First-principles data

HSE06-D3(BJ)//r2SCAN+rVV10 with a ωB97M-V cluster correction predicts that the etch step (*O)SiCl3 + Cl2(g) → *OCl + SiCl4(g) (Cl2 breaking the last Si-O back bond; once the site has reacted with 2 HCl) on α-cristobalite SiO2(101) with a surface Cl concentration of 4.9 × 10¹⁴ atoms/cm² (1.63 nm² supercell) (remark: not checked against measurements) has an adsorption energy before reaction (negative if bound) of -0.28 eV, a reaction energy (from the separated reactants to the separated products) of 1.51 eV, a reaction energy (from the separated reactants to the adsorbed products, before desorption) of 1.16 eV and a desorption energy of the gaseous product of 0.35 eV.

HSE06-D3(BJ)//r2SCAN+rVV10 predicts that the reaction GeH3SiH3(g) → GeH3* + SiH3* (dissociative adsorption) at the two atoms of one dimer (bare Si and bare Si) on silicon (001)-2x1 passivated with chlorine except at the sites involved (2.36 nm² surface cell) (remark: not checked against measurements) has an adsorption energy before reaction (negative if bound) of -0.94 eV and a reaction energy (from the separated reactants to the product) of -2.85 eV.

HSE06-D3(BJ)//r2SCAN+rVV10 with a ωB97M-V cluster correction predicts that the etch step (*Ge)2(*GeH)Ge• + CH3F(g) → (*Ge)2(*GeH)GeF + CH3(g) (the dangling bond taking F from CH3F) on hydrogen-passivated Ge(100)-2×1 surface with one hydrogen atom on each dimer atom (1.28 nm² supercell) (remark: not checked against measurements) has an adsorption energy before reaction (negative if bound) of -0.21 eV, a reaction energy (from the separated reactants to the separated products) of 0.09 eV, a reaction energy (from the separated reactants to the adsorbed products, before desorption) of -0.10 eV and a desorption energy of the gaseous product of 0.19 eV.

HSE06-D3(BJ)//r2SCAN+rVV10 gives the ligand transfer F* + AlCl2(CH3) → Cl* + AlFCl(CH3), which hands Cl to a top Si atom (originally bonded to 3 N and 1 F) on β-Si3N4(0001) with 6.0 F and 6.0 NH per nm² (1.50 nm² cell) (remark: not checked against measurements) an adsorption energy before reaction (negative if bound) of -0.99 eV, a reaction energy (from the separated reactants to the separated products) of 0.31 eV, a reaction energy (from the separated reactants to the adsorbed products, before desorption) of -0.69 eV and a desorption energy of the gaseous product of 1.00 eV.